Formula & Symmetry & Method & Remark & Result & measured \\
\hline
Li1 O7 P2 V1 & P2$_1$ & r2SCAN+rVV10 & - & formation energy -2.56 eV per atom & - \\
Ta7S12 & C2/m & r2SCAN+rVV10 & - & density 7.78 g/cm³; energy above competing phases 17 meV/atom; cohesive energy 6.26 eV/atom; states at Fermi level 0.39 per eV per atom & - \\
w-AlN & - & r2SCAN+rVV10 & - & density 3.28 g/cm³; energy above competing phases -1654 meV/atom; cohesive energy 5.95 eV/atom & density = 3.26 g/cm³ (wurtzite, 300 K), cohesive energy = 5.76 eV per atom (heats of formation) \\
Fe5 Ga2 Si1 & C2/m & r²SCAN & - & largest atomic moment 2.77 μB; magnetisation 1.50 T; size of the spin polarisation at Fermi level 38 % & - \\
Ge2 O7 Sm2 & C2/m & HSE06 & without LO-TO splitting & highest zone-center phonon frequency 947 cm⁻¹ & - \\
ordered Cd$_{0.75}$Zn$_{0.25}$S & P$\bar{4}$3m & r2SCAN+rVV10 & - & net magnetic moment 0.00 μB per atom & - \\
(111)-oriented In1 La2 Te1 surface & Cmcm & r²SCAN & - & surface energy 0.64 J/m² & - \\
Sb1 Sn5 Te4 & I4/mmm & r2SCAN, for the best-conducting or the mean polarisation & above a zero of ε1 at 0.40 eV that is too damped to count & energy of the lowest plasmon for the best-conducting or the mean polarisation 14.75 eV & - \\
Cu2 S2 Se2 Si1 Zn1 & P1 & r²SCAN & - & bulk modulus 79 GPa & - \\
Ag1 Tb5 Tl4 & P4/mmm & r²SCAN & - & formation energy -0.45 eV per atom & - \\
As2 Ca1 Ga2 & P2/m & Boltzmann equation in r2SCAN & - & share of the lattice thermal conductivity that is tunnelling between modes at 300 K by the Boltzmann equation in r2SCAN 5.81 %; ratio of the best direction's lattice thermal conductivity to the worst's at 300 K by the Boltzmann equation in r2SCAN 1.73; lattice thermal conductivity in its worst direction at 300 K by the Boltzmann equation in r2SCAN 3.34 W/(m K); mean width of the phonons, as a share of their frequency, at 300 K by the Boltzmann equation in r2SCAN 1.12 %; mean lattice thermal conductivity at 300 K by the Boltzmann equation in r2SCAN 4.53 W/(m K) & - \\
(101)-oriented Bi1 Mn1 O3 surface & Pnma & r²SCAN & - & surface energy 0.71 J/m² & - \\